First-principles data

Calculations on rhombohedral CoNiSi₄(11-20) surface [R-3m] (film thickness 7.6 Å) with GGA-PBE yield a work function of 4.94 eV.
Calculations on a two-dimensional crystal of rhombohedral Ge₂C₃ [R3m] (1 layer thick) with rev-vdW-DF2 (remark: doubtful) yield a work function of 4.80 eV.
Calculations on trigonal ordered Si₁.₅Sn₀.₅C(11-20) surface [P3m1] (film thickness 5.3 Å) with rev-vdW-DF2 yield a work function of 4.76 eV.
Calculations on the (110) surface of CsCl-type SiRu [Pm-3m] (8.2 Å film) with revPBE yield a work function of 4.80 eV.
With r²SCAN, we obtain for orthorhombic CoFe(100) surface [Cmmm] (film thickness 7.0 Å) a work function of 3.83 eV.
Calculations on EuGe2-type strontium digermanide(11-20) surface (film thickness 6.2 Å) with RPBE+D3 (remark: doubtful: the cell may not be fully relaxed) yield a work function of 3.36 eV.
Calculations on hcp copper(0001) surface [P6₃/mmc] (film thickness 10.3 Å) with GGA-PBEsol yield a work function of 4.95 eV. In the lab, Cu (phase not stated) shows a work function of 4.48 eV (mean of literature values, surface cleanliness less certain).
With GGA-PBE, we obtain for a (110) surface slab of TaC (tantalum monocarbide) (with a thickness of about 9 Å) a work function of 3.99 eV.
With GGA-PBEsol, we obtain for the (10-10) surface of ZrS [P63/mmc] (11.6 Å film) a work function of 3.76 eV.
With PBE+D3(BJ), we obtain for a two-dimensional crystal of monoclinic HfZr₂TaS₈ [P2] (1 layer thick) a work function of 5.27 eV.
With GGA-PBEsol, we obtain for a two-dimensional crystal of NaIn₂Ga₃O₆ (remark: doubtful) a work function of 4.23 eV.
Calculations on the (010) surface plane of orthorhombic NiSi (nickel monosilicide) [Pmmn] (film thickness 16.3 Å) with GGA-PBEsol yield a work function of 4.90 eV. Experimentally, NiSi (Pnma) has a work function of 4.7 eV.
With DFT-LDA, we obtain for orthorhombic IrPtGe₂(100) surface [Pmn2₁] (film thickness 7.3 Å) a work function of 5.01 eV.
Calculations on the (100) surface of FeNi4 [C2/m] (3.6 Å film) with optB88-vdW yield a work function of 4.86 eV. When FeNi4 (Fm-3m) is measured, the work function is 5 eV.
Calculations on tetragonal Au₂CuSn(110) surface [P4mm] (film thickness 7.5 Å) with r²SCAN yield a work function of 4.62 eV.
Calculations on orthorhombic Ti₂Mo₂CN₃(100) surface [Imm2] (film thickness 5.7 Å) with DFT-LDA yield a work function of 4.16 eV.
With GGA-PBE, we obtain for the (010) surface of CoWP [Pnma] (5.6 Å film) a work function of 4.84 eV.
Calculations on an Al dopant on a vanadium site in a sheet of VSe₂ (vanadium(IV) selenide) (at an equibiaxial in-plane strain of +1.6%, 1 of every 12 replaced) with GGA-PBEsol (remark: not the ground state) yield a work function of 5.19 eV.
With WC, we obtain for a neutral missing S atom in a sheet of TaS₂ (tantalum(IV) sulfide) (biaxial strain ε∥ = +4%, cell size 36 atoms) (remark: doubtful) a work function of 5.92 eV.
With GGA-PBE, we obtain for hcp ruthenium metal(10-10) surface [P6₃/mmc] (film thickness 14.1 Å) a work function of 4.79 eV. In the lab, it shows a work function of 4.6 eV (single crystal, (10-10) face, recommended from several methods).
Calculations on monoclinic ordered Na₀.₅Li₀.₅O₂(110) surface [P2/m] (film thickness 7.6 Å) with GGA-PBEsol yield a work function of 4.80 eV.
Calculations on L12 Ni₃In(111) surface (film thickness 8.6 Å) with GGA-PBE yield a work function of 4.58 eV.
Calculations on a neutral Se-on-Sb antisite in a sheet of InSbSe3 (20-atom cell) with DFT-LDA yield a work function of 5.03 eV.
Calculations on the (11-20) surface of TiTaCN [R3m] (4.6 Å film) with r²SCAN yield a work function of 3.81 eV.
With GGA-PBE, we obtain for r-TiAl₂(001) surface (film thickness 12.1 Å) a work function of 4.43 eV.
Calculations on the (0001) surface of TaGe2 [P6222] (11.2 Å film) with MS2 yield a work function of 4.38 eV.
Calculations on the (100) surface of TiNbO4 [I-4m2] (5.9 Å film) with r²SCAN yield a work function of 3.44 eV.
With DFT-LDA, we obtain for rhombohedral AuAgIn(11-20) surface [R3m] (film thickness 4.7 Å) a work function of 4.68 eV.
With GGA-PBE, we obtain for the (111) surface plane of cubic Co (cobalt metal) [Fm-3m] (film thickness 18.3 Å) a work function of 4.99 eV. Experiment gives Co (fcc, Fm-3m) a work function of 5 eV.
Calculations on a sheet of Hf3SnSe2S6 with GGA-PBE yield a work function of 6.28 eV.
With revPBE, we obtain for the (001) surface of Hf2NbN3 [Immm] (19.0 Å film) a work function of 2.84 eV.
Calculations on In substituting for Nb in a sheet of Nb2CS2 (1 in 14) with DFT-LDA yield a work function of 5.93 eV.